Calculated properties

* amorphous oxide with a metal composition of In:Ga:Zn = 10:1:1, O atom (bonded to 3 In and 1 Ga; 2.80 Å from the defect) at an O vacancy (charge 0; the missing O was bonded to 3 In and 1 Ga; nearest metals Ga at 1.5 Å, In at 2.2 Å, In at 2.2 Å, In at 2.8 Å and In at 3.6 Å): r²SCAN (remark: not checked against measurements; a learned potential made the glass; the structure isn't a minimum in HSE06; includes a lasting rearrangement of the glass; with the core hole its sign may differ) initial-state chemical shift of the O 1s binding energy from its mean in the defect-free film 0.26 eV, ΔE_B(O 1s, initial state) with respect to the same site in the defect-free cell 0.20 eV
* third transition state in the aqueous cleavage of the Ge-Ge bond of Ge(OGeH3)3-GeH3 (a cluster model of germanium under its native oxide) by HF, 3 further explicit waters, etchant at 1 mol/L, associative path; at this point: 2 H transfers: ωB97M-V/SMD//B3LYP-D4 IAO charge on the central Ge atom 1.80 e, IAO atomic charge on the departing Ge atom -0.30 e
* amorphous In-Ga oxide (In:Ga = 1:5), O atom (bonded to 1 In and 2 Ga; 2.76 Å from the defect) at an O vacancy (charge 0; the missing O was bonded to 3 Ga; nearest metals Ga at 1.5 Å, Ga at 1.6 Å, Ga at 2.3 Å, In at 3.5 Å and Ga at 3.7 Å): r²SCAN (remark: such values missed their lab check; a learned potential made the glass) ¹⁷O quadrupole coupling C_Q (eQV_zz/h) 5.24 MHz, η_Q 0.63
* hexagonal NbN (niobium mononitride) (space group P-6m2), solute Cd atoms, rich limits set by the pure elements or spontaneous vacancies, ignoring other compounds: RPBE on r2SCAN geometries (remark: not checked against measurements; a structure wasn't relaxed in its final electronic state; a lower, disordered structure isn't counted; this route is in doubt) Q_int (equilibrium, Nb-rich, from the most stable site) 10.36 eV, Q_int (equilibrium, N-rich, from the most stable site) 12.27 eV
* monoclinic hafnium dioxide (space group P21/c), defect pair of a Ba-for-Hf substitution and a W-for-Hf substitution, in its lowest form at each charge: HSE (remark: the supercell may bias an open shell's anisotropy; not checked against measurements) algebraically smallest eigenvalue of P_ij, the elastic dipole tensor, in the -1 charge state with E_F at the valence-band edge (positive if the crystal expands) 15.9 eV, elastic dipole tensor, middle principal component, q = -1, E_F at VBM, positive if the defect expands the lattice 22.7 eV, maximum principal elastic dipole, charge -1, E_F − E_VBM = 0 (positive for expansion) 40.2 eV
* amorphous oxide with a metal composition of In:Ga:Zn = 3:1:1, Ga atom (bonded to 4 O; 2.89 Å from the defect) at an O vacancy with one H 2.9 Å away (charge -1; as H on metal; the missing O was bonded to 2 In, 1 Ga and 1 Zn; the metals nearest to the vacant site are In at 1.4 Å, Ga at 1.7 Å, In at 2.5 Å, Zn at 2.5 Å and In at 3.6 Å): r²SCAN (remark: such values missed their lab check; a learned potential made the glass; metals trap two of the electrons, and in HSE06 such forms are almost never as stable as charge +1) gallium-71 quadrupolar coupling C_Q -20.0 MHz, η_Q 0.76
* bixbyite indium sesquioxide (space group Ia-3), defect pair of a Sn-for-In substitution and an In monovacancy, on the In site with 6 O neighbours at a mean 2.18 Å and the In site with 6 O neighbours at a mean 2.19 Å, net spin 1 μB at charge +1 and 0 μB at charge 0: DD-r2SCAN (remark: one charge is never the lowest (negative U); the host also self-traps holes; such values missed their lab check) emission linewidth at 0 K for hole capture by the 0 charge state 0.52 eV
* 4H-carborundum (space group P63mc), defect pair of a B-for-C substitution and a P-for-Si substitution, 4H polytype, charge +1, spin 1/2, on the quasi-cubic site of C and the quasi-cubic site of Si, about C1 symmetry, nucleus: Si with 3 C at 1.87 to 1.90 Å and 1 B at 2.02 Å, 2.02 Å from the atom with the most spin: r2SCAN on HSE06 geometries (remark: the isotropic part lacks core polarization) isotropic ²⁹Si hyperfine parameter A_iso -4.08 MHz, b(²⁹Si) (A∥ = a + 2b) -12.8 MHz
* amorphous In-Ga-Zn oxide (In:Ga:Zn = 3:2:1), Ga atom (bonded to 4 O; 3.67 Å from the defect) at an O vacancy with one H 3.5 Å away (charge -1; as H on metal; the missing O was bonded to 1 Ga and 3 Zn; the metals nearest to the vacant site are Zn at 1.5 Å, Ga at 1.7 Å, Zn at 2.0 Å, In at 3.3 Å and Ga at 3.5 Å): HSE06 on r2SCAN geometries (remark: such values missed their lab check; a learned potential made the glass; metals trap two of the electrons, and in HSE06 such forms are almost never as stable as charge +1) gallium-71 quadrupolar coupling C_Q 17.9 MHz
* V_N near the SiO2/GaN interface on the polar faces of GaN, 0.7 Å into the GaN from interface 2, the N face, (000-1), of GaN against SiO2, at a site bonded to 3 Ga + 1 Si: HSE (remark: one site in one model; shallow levels aren't counted; the defect moves or rebonds away from this site; includes a wider rearrangement of the stack) stable charge state q at E_F = E_V (GaN) 3 e, q(E_F = E_CBM), GaN 1 e
* monoclinic zirconium oxide (space group P21/c), C-for-O substitution, on the O site with 3 Zr neighbours at a mean 2.09 Å, net spin 0 μB at charge +6 and 1 μB at charge +5: HISS (remark: it has rearranged away from the named sites; one charge is never the lowest (negative U); an unsure charge correction; this method missed its lab check) transition level ε(5+/6+) measured from the VBM 3.54 eV, transition level ε(5+/6+) measured down from the CBM 2.60 eV
* gaseous CH2=CHCN, name: acrylonitrile: binary-encounter-Bethe (BEB) theory on G0W0 levels//ωB97X-D3(BJ) (remark: not checked against measurements) total cross section for ionization by electron impact at 12 eV 0.0892 Å², total cross section for ionization by electron impact at 15 eV 0.697 Å², total cross section for ionization by electron impact at 20 eV 2.34 Å², total cross section for ionization by electron impact at 30 eV 4.96 Å², total cross section for ionization by electron impact at 50 eV 7.31 Å², total cross section for ionization by electron impact at 70 eV 7.91 Å²
* gaseous ZrHCl2, name: dichlorohydridozirconium: G0W0@ωB97X-D3(BJ)//ωB97X-D3(BJ) (remark: not checked against measurements) ionisation energy of occupied level 1, counted from the highest, degenerate levels grouped 8.1 eV, ionisation energy of occupied level 2, counted from the highest, degenerate levels grouped 11.1 eV, ionisation energy of occupied level 3, counted from the highest, degenerate levels grouped 12.3 eV, ionisation energy of occupied level 4, counted from the highest, degenerate levels grouped 12.5 eV, ionisation energy of occupied level 5, counted from the highest, degenerate levels grouped 13.0 eV, ionisation energy of occupied level 6, counted from the highest, degenerate levels grouped 13.6 eV
* cubic CoSi (cobalt monosilicide) (space group P213), B20 structure, in tension along [100], other stresses relaxed: RPBE (remark: the same calculation in r2SCAN missed its lab check) ideal tensile strength σ_ideal at the first Cauchy stress maximum 21.3 GPa
* HBr at the β-Si3N4(0001) surface, 6.0 Si–H bonds and 6.0 NH per nm², coverage 0.67 per nm², reacted: split into Br (unbound) and H (on N), 1 Br-H bond opened: rev-vdW-DF2//r2SCAN+rVV10 (remark: not checked against measurements; other products may be lower) reactive adsorption energy relative to the gas-phase molecule (negative = exothermic) -0.63 eV
* the reaction H2O* → OH* + H* on Ir(100): optB88-vdW//rev-vdW-DF2 (remark: the same calculation in rev-vdW-DF2 missed its lab check) E_TS − E_IS, with the adsorbed reactant as initial state 0.71 eV, transition-state energy relative to the gas-phase reactant 0.15 eV
* alpha-quartz GeO2 (space group P3121), F on O's site next to a vacancy of O, charge 0, spin 1/2, about C1 symmetry, nucleus: O with 2 Ge at 1.73 to 1.78 Å, 1.78 Å from the atom with the most spin, the higher in isotropic coupling's size of 2 such: HSE (remark: this charge is never the stable one) atomic p spin population ρ_p (PAW sphere) 0.058 electrons
* the reaction Rh(acac)(cod)* → Rh(cyclo[CH2CH2CHCHCH2CHCHCH])(acac)* + H* on Rh(111) precovered with 5.7 NH per nm², 1.57 nm² cell, acac: acetylacetonate, cod: 1,5-cyclooctadiene: harmonic transition-state theory on optB88-vdW//rev-vdW-DF2 (remark: the same calculation in rev-vdW-DF2 missed its lab check on clean surfaces' barriers; any barrier to entering the layer is left out; may be too fast, as any rise to the separated fragments isn't counted) log10 of the reactive sticking probability at 300 °C, assuming no blocking by the layer -9.3
* (101) surface of α-cristobalite SiO2 with 4.9 Q³ silanols per nm², reaction O-H* + SiH3(NEt2) → O-SiH3* + HNEt2 (first ligand exchange), 1.63 nm² cell: r2SCAN+rVV10 d(Si–O) of the new bond in the product 1.64 angstrom
* wurtzite AlN (space group P63mc), Mo on Al's site, net spin 0 μB at charge +3 and 1 μB at charge +2: DD-r2SCAN mass-weighted lattice relaxation ΔQ between the +3 and +2 charge states 1.15 amu^½ Å, ΔR_max between charge states +3 and +2 0.08 angstrom
* bilayer of GaSe-type In2SeTe (Se-In-In-Te from the bottom) in AbbA CbbC stacking, sites lettered from the bottom, anions in capitals: rev-vdW-DF2 (remark: not checked against measurements; sensitive to the choice of valence shells) total energy relative to AbbA BaaB stacking -12.61 meV per unit cell, d_int (distance between the layers' facing atomic planes) 3.030 angstrom
* Pd adatom on the Si-terminated (001) surface of MnP-type PdSi, ideal cut, lowest-energy termination: r2SCAN + transition-state theory with r2SCAN vibrations (remark: this method missed its lab check on pure metals' adatoms; its lowest form is 2 × Si vacancy plus 2 × Si adatom plus Pd adatom; a lower path may exist; a lower form of the defect may exist; may depend on the cell's size; this ideal face wouldn't be stable in equilibrium) log10 of the single-defect diffusivity in the [010] direction in cm² s⁻¹ at 300 °C -12.5
* monoclinic ordered Sc0.125Al0.875N (space group Cm), P interstitial defect, an ordered alloy: r2SCAN with HSE06 band edges (remark: a lower state may be missing; the guest may have taken a host atom's site; a charge may not be stable; a further charge may be stable) lower end of the stable charge-state range -3 e
* cubic C (carbon) (space group Fd-3m), Cr on a lattice site, charge 0, spin 1, about Td symmetry, nucleus: C with 4 C at 1.54 to 1.55 Å, 4.38 Å from the atom with the most spin, mean of 12 alike: DD-PBE0 on HSE06 geometries isotropic ¹³C hyperfine coupling constant 0.28 MHz, dipolar part of the ¹³C hyperfine interaction, (A∥ − A_iso)/2 0.22 MHz, ∫(ρ↑ − ρ↓) dV over the atom's Voronoi cell 0.000 electrons